Al<sub>3</sub>LaO<sub>6</sub> in C2/c, no. 15, sodium interstitial defect (Na<sub>i</sub>) by the study of a defect (r²SCAN, against HSE06's band edges, with one trapped carrier's self-interaction removed) -> defect's formation energy in mid-gap, under the growth that favours it -0.49 eV, mid-gap cost of interstitial Na from its element -0.75 eV
CdAg<sub>2</sub>SiSe<sub>3</sub>S in Cm, no. 8, iron dopant on a silicon site (Fe<sub>Si</sub>) by the study of a defect (r²SCAN+rVV10, against HSE06's band edges) -> defect's formation energy in mid-gap, under the growth that favours it 0.55 eV
HfZn<sub>2</sub>O<sub>4</sub> in C2/m, no. 12, silver interstitial defect (Ag<sub>i</sub>) by the study of a defect (r²SCAN, against HSE06's band edges) -> defect's formation energy in mid-gap, under the growth that favours it 1.59 eV, interstitial's formation energy in mid-gap, from its element 1.59 eV
Bi2Ge3O9 in P63/m, Zn on Ge's site by the study of a defect (r²SCAN, against HSE06's band edges, with one trapped carrier's self-interaction removed) -> defect's formation energy in mid-gap, under the growth that favours it 1.49 eV, defect's formation energy in mid-gap on its cheapest site, under the growth that favours it 1.49 eV
GeAs2Se4 in R-3m, Cu on Ge's site by the study of a defect (r²SCAN+rVV10, against HSE06's band edges) -> defect's formation energy in mid-gap, under the growth that favours it -0.49 eV, defect's formation energy in mid-gap on its cheapest site, under the growth that favours it -0.49 eV
cubic strontium titanate, sodium interstitial defect (Na<sub>i</sub>) by the study of a defect (r²SCAN, against HSE06's band edges) -> defect's formation energy in mid-gap, under the growth that favours it 1.64 eV, interstitial's formation energy in mid-gap, from its element 1.64 eV
In<sub>2</sub>HgCu<sub>2</sub>S<sub>5</sub> in Cm, no. 8, ruthenium dopant on a mercury site (Ru<sub>Hg</sub>) by the study of a defect (r²SCAN, against HSE06's band edges) -> defect's formation energy in mid-gap, under the growth that favours it 2.20 eV
Sn<sub>2</sub>BeMgAs<sub>4</sub> in I-4, no. 82, lithium interstitial defect (Li<sub>i</sub>) by the study of a defect (r²SCAN+rVV10, against HSE06's band edges) -> defect's formation energy in mid-gap, under the growth that favours it 0.55 eV, interstitial's formation energy in mid-gap, from its element -0.68 eV
WIn<sub>2</sub>O<sub>6</sub> in P2<sub>1</sub>2<sub>1</sub>2<sub>1</sub>, no. 19, iron interstitial defect (Fe<sub>i</sub>) by the study of a defect (r²SCAN, against HSE06's band edges) -> defect's formation energy in mid-gap, under the growth that favours it -1.05 eV, interstitial's formation energy in mid-gap, from its element -1.84 eV
AgMg2AlTe4 in I-42m, As on Te's site by the study of a defect (r²SCAN+rVV10, against HSE06's band edges, with one trapped carrier's self-interaction removed) -> defect's formation energy in mid-gap, under the growth that favours it 0.80 eV
SiB3 in Imma, interstitial H by the study of a defect (r²SCAN, against HSE06's band edges) -> defect's formation energy in mid-gap, under the growth that favours it 1.41 eV
CuAu-ordered AlInAs<sub>2</sub> in P-4m2, no. 115, beryllium dopant on an indium site (Be<sub>In</sub>) by the study of a defect (r²SCAN+rVV10, against HSE06's band edges) -> defect's formation energy in mid-gap, under the growth that favours it 0.08 eV
Cu2HgSiTeS3 in Cm, interstitial Zn by the study of a defect (r²SCAN, against HSE06's band edges) -> defect's formation energy in mid-gap, under the growth that favours it 1.94 eV, interstitial's formation energy in mid-gap, from its element 0.84 eV
Ca4Bi2O in I4/mmm, interstitial Cu by the study of a defect (r²SCAN+rVV10, against HSE06's band edges) -> defect's formation energy in mid-gap, under the growth that favours it 1.07 eV, interstitial's formation energy in mid-gap, from its element 1.07 eV
In<sub>2</sub>ZnGeN<sub>4</sub> in I-42m, no. 121, carbon dopant on a nitrogen site (C<sub>N</sub>) by the study of a defect (r²SCAN, against HSE06's band edges) -> defect's formation energy in mid-gap, under the growth that favours it 3.04 eV
Cu2GeO3 in Cc, Si on Ge's site by the study of a defect (r²SCAN, against HSE06's band edges) -> defect's formation energy in mid-gap, under the growth that favours it 0.01 eV, defect's formation energy in mid-gap on its cheapest site, under the growth that favours it 0.01 eV
Zn<sub>3</sub>TeS<sub>2</sub> in Cc, no. 9, rhodium dopant on a zinc site (Rh<sub>Zn</sub>) by the study of a defect (r²SCAN, against HSE06's band edges) -> defect's formation energy in mid-gap, under the growth that favours it 1.94 eV
CdMg<sub>3</sub>Se<sub>4</sub> in P-43m, no. 215, lithium dopant on a cadmium site (Li<sub>Cd</sub>) by the study of a defect (r²SCAN+rVV10, against HSE06's band edges, with one trapped carrier's self-interaction removed) -> defect's formation energy in mid-gap, under the growth that favours it 0.40 eV
Al<sub>2</sub>Cu<sub>2</sub>TeS<sub>3</sub> in C2, no. 5, phosphorus interstitial defect (P<sub>i</sub>) by the study of a defect (r²SCAN, against HSE06's band edges) -> defect's formation energy in mid-gap, under the growth that favours it 2.66 eV, interstitial's formation energy in mid-gap, from its element 2.50 eV
BiY<sub>3</sub>O<sub>6</sub> in R-3, no. 148, silver interstitial defect (Ag<sub>i</sub>) by the study of a defect (r²SCAN, against HSE06's band edges, with one trapped carrier's self-interaction removed) -> defect's formation energy in mid-gap, under the growth that favours it 3.15 eV, interstitial's formation energy in mid-gap, from its element 3.15 eV
SrSbSe<sub>2</sub>F in P4/nmm, no. 129, chlorine interstitial defect (Cl<sub>i</sub>) by the study of a defect (r²SCAN+rVV10, against HSE06's band edges) -> defect's formation energy in mid-gap, under the growth that favours it 0.93 eV, interstitial's formation energy in mid-gap, from its element -1.33 eV
zinc telluride in P6<sub>4</sub>22, no. 181, cobalt interstitial defect (Co<sub>i</sub>) by the study of a defect (r²SCAN+rVV10, against HSE06's band edges) -> defect's formation energy in mid-gap, under the growth that favours it 1.38 eV, interstitial's formation energy in mid-gap, from its element 1.38 eV
Al<sub>2</sub>CTe in I-42d, no. 122, copper interstitial defect (Cu<sub>i</sub>) by the study of a defect (r²SCAN, against HSE06's band edges) -> defect's formation energy in mid-gap, under the growth that favours it 1.28 eV, interstitial's formation energy in mid-gap, from its element 1.12 eV
Al$_{2}$BiP in I$\bar{4}$2d, Co-on-Al substitution (CoAl) by the study of a defect (r²SCAN+rVV10, against HSE06's band edges) -> defect's formation energy in mid-gap, under the growth that favours it 3.07 eV